First-principles data

formula; symmetry; system; method; remark; pair interaction energy E_int (negative values indicate attraction) [eV]
Cd5InHg2Zn4S12; P3m1; middle pair; r2SCAN; doubtful: the reference from which the result counts may be unsound; 0.083
Zn4In4PO9; Cm; close pair; mBEEF; doubtful: it includes the strain energy of another functional's geometry; -1.253
YFe4P10Se2; Imm2; close pair; r2SCAN; -; 0.896
InGa5AlSb7 (indium gallium aluminum antimonide); Cm; far pair; PET-OMAD-S (machine-learned potential); -; -0.016
Hf3Ti3TeS5Se6; P3; far pair; rVV10; doubtful: the reference from which the result counts may be unsound; -0.458
Al25Te2P27; Imm2; middle pair; BLYP; doubtful: it includes the strain energy of another functional's geometry; -0.269
Fe5AgGe2 (iron silver germanide); P-4m2; middle pair; optB86b-vdW; doubtful: it includes the strain energy of another functional's geometry; -0.341
Ba2ZnSi2SO6; P1; middle pair; r2SCAN+SOC; -; -0.068
intermetallic Cs7KCd4Pb4; Cm; close pair; LDA; doubtful: it includes the strain energy of another functional's geometry; 0.043
Sc8TiC6 (scandium titanium carbide); P1; middle pair; r2SCAN; doubtful: it includes the strain energy of another functional's geometry; -0.086
Sr7CaSb2As2; Immm; close pair; PET-OMAD-S (machine-learned potential); -; -0.014
Hg2Zn6SeS7; Pm; far pair; WC; doubtful: it includes the strain energy of another functional's geometry; -0.012